Simulation summary

crystal	space group	case	theory	remark	result
unfunctionalized (10-10) face of ZnO in the wurtzite structure	-	surface Zn atom (bonded to 3 O, and to N of the adsorbate; 0.3 Å above the adsorbate-free surface's top heavy atom) beside the adsorbed product of the step SiH2(NEt2)2 → SiH2(NEt2)* + NEt2*, coverage 0.75 per nm²	r2SCAN on r2SCAN+rVV10 geometries	the product may have lower forms	ground-state q_Bader(Zn) 1.23 e; Bader atomic charge q(Zn) in the core-hole final state, hole charge counted 1.73 e
niobium disilicide	P6222, #180	interstitial Zn atom (Zn_{i})	r²SCAN	-	Bader charge on Zn -0.97 e; μ(Zn) 0 μ_B; Ω_rel 18.4 Å3; minimum Zn-Si distance 2.19 Å; minimum Zn-Nb distance 2.68 Å
Nb	Im-3m	Zn migration by the interstitial mechanism	r²SCAN	-	QB(Zn, TS) from Bader charge analysis -0.93 e; μ(Zn) at the transition state 0 μ_B; defect relaxation volume in the saddle-point configuration 21.5 Å3; shortest Zn-Nb interatomic distance at the saddle point 2.36 Å
interstitial Zn in amorphous NbN	-	relaxed from the largest voids, mean over sites	r²SCAN	a learned potential made the glass	Bader charge of Zn at the saddle point of the lowest-barrier hop 0.26 e; volume assigned to zinc by Bader partitioning at the transition state of the lowest-activation-energy hop 14.3 Å3; magnetic moment of Zn at the saddle point of the lowest-barrier hop 0 μ_B; minimum Zn–neighbour separation at the saddle point of the most facile hop 2.19 Å
interstitial Zn in amorphous Ta39Al14N47	-	relaxed from the largest voids, mean over sites	r²SCAN	a learned potential made the glass	Bader charge of Zn at the saddle point of the lowest-barrier hop 0.33 e; volume assigned to zinc by Bader partitioning at the transition state of the lowest-activation-energy hop 13.0 Å3; magnetic moment of Zn at the saddle point of the lowest-barrier hop 0 μ_B; minimum Zn–neighbour separation at the saddle point of the most facile hop 2.04 Å